Zr2FeHg (space group P4/mmm) / HSE06 (remark: doubtful: it relaxed to a cell whose proportions differ from the given one's by over 8%) / lowest zone-center optical phonon frequency (negative if imaginary): -226.6 cm-1
Zr6AlN (space group R-3, rhombohedral) / HSE06 / lowest zone-center optical phonon frequency (negative if imaginary): 79.04 cm-1
Hf4MoPd (space group P4/mmm, tetragonal) / PBEsol / lowest zone-center optical phonon frequency (negative if imaginary): 35.53 cm-1
Rb3KI4 (space group Cmmm, orthorhombic) / r2SCAN / lowest zone-center optical phonon frequency (negative if imaginary): 25.87 cm-1 / relative permittivity ε_r (electronic contribution, averaged over directions): 2.663 / polarization-averaged long-wavelength refractive index: 1.632
InTaO4 (space group C2/m, monoclinic) / r2SCAN+D3(BJ) / lowest zone-center optical phonon frequency (negative if imaginary): 69.09 cm-1 / relative permittivity ε_r (electronic contribution, averaged over directions): 3.915 / polarization-averaged long-wavelength refractive index: 1.979
InAl3Sb2P2 (space group P3m1, trigonal) / r2SCAN / lowest zone-center optical phonon frequency (negative if imaginary): 42.63 cm-1
In5P4Sb (space group Imm2, orthorhombic) / MACE-MPA-0 (machine-learned potential) / lowest zone-center optical phonon frequency (negative if imaginary): 42.70 cm-1
Mg3Nb2O8 (space group R-3m), on the lattice of Mg3V2O8 / r2SCAN / lowest zone-center optical phonon frequency (negative if imaginary): 138.0 cm-1 / relative permittivity ε_r (electronic contribution, averaged over directions): 3.467 / polarization-averaged long-wavelength refractive index: 1.862 / optical birefringence (extraordinary minus ordinary): 0.026